First-principles data

Task: estimate the DFT-r2SCAN result for CaMgNiH4 in P2_13, No. 198.
Answer: occupation n_3d per Ni atom 9.1, centre of gravity of the occupied Ni 3d states with respect to the top of the valence band -1.35 eV, occupation n_1s per H atom 1.5 and centre of gravity of the occupied H 1s states with respect to the top of the valence band -4.70 eV

Q: What does DFT-r2SCAN give for Ag5TeO6 in C2/m, No. 12?
A: The 4d-projected local density of states at the Fermi level per eV per silver atom is 0.22, the 5s-projected local density of states at the Fermi level per eV per tellurium atom is 0.003, the 5p-projected local density of states at the Fermi level per eV per tellurium atom is 0.009 and the 2p-projected local density of states at the Fermi level per eV per oxygen atom is 0.21.

Task: estimate the r2SCAN+rVV10 result for K2OsCOBr5 in Pnma, No. 62.
Answer: net magnetization 0.0 μB/atom

Task: estimate the DFT-r2SCAN result for Y2Pt4CuSb3 in P-4m2, No. 115.
Answer: occupation n_4d per Y atom 2.1, EF-referenced center of mass of the occupied Y 4d partial DOS -2.60 eV, occupation n_5d per Pt atom 9.1, EF-referenced center of mass of the occupied Pt 5d partial DOS -3.83 eV, occupation n_3d per Cu atom 9.8 and EF-referenced center of mass of the occupied Cu 3d partial DOS -2.54 eV

Task: estimate the DFT-r2SCAN result for ZrTaAu in P4/nmm.
Answer: occupation n_4d per Zr atom 3.1, EF-referenced center of mass of the occupied Zr 4d partial DOS -2.20 eV, occupation n_5d per Ta atom 4.0, EF-referenced center of mass of the occupied Ta 5d partial DOS -1.62 eV, occupation n_5d per Au atom 9.6 and EF-referenced center of mass of the occupied Au 5d partial DOS -5.25 eV

Q: What does r2SCAN+U give for Cu3ZnF8 in Cm, No. 8?
A: The calculated Eg^dir is 2.65 eV.

Q: What does DFT-r2SCAN give for RbAcPdO3 in C2/m, No. 12?
A: The Bader partial charge averaged over Rb sites is 0.82 e, the Bader partial charge averaged over Pd sites is 0.73 e, the Bader partial charge averaged over Ac sites is 2.22 e and the Bader partial charge averaged over O sites is -1.26 e.

Q: What does DFT-r2SCAN give for Ba2AlTaS6 in R-3m, No. 166?
A: The hull distance is 88 meV atom⁻¹, the cohesive energy is 5.03 eV atom⁻¹, the mass density is 4.86 g/cm³ and the formation energy E_f calculated with spin–orbit coupling (SOC) is -1.699 eV atom⁻¹.

Q: What does DFT-r2SCAN give for BaLaAgSe3 in Cmcm, No. 63?
A: The electronic band gap at the r2SCAN level without SOC is 1.89 eV.

Task: estimate the DFT-r2SCAN result for Y2NbRu5B2 in P4/mbm, No. 127.
Answer: DOS at EF 0.56 per eV per atom

Task: estimate the DFT-r2SCAN result for NbFe4Al in F-43m, No. 216.
Answer: local magnetic moment on Nb -0.91 μ_B, local magnetic moment on Fe 2.37 μ_B and local magnetic moment on Al -0.11 μ_B

Q: What does DFT-HSE06 give for Na2AcPuO6 in P2_1/c, No. 14?
A: The calculated band gap is 3.3 eV.